Ti_Zr in ZrTa₃C₄ [Pmmm, no. 47] (1/4 substitution) was studied in r2SCAN meta-GGA, where its substitution energy equals -0.12 eV.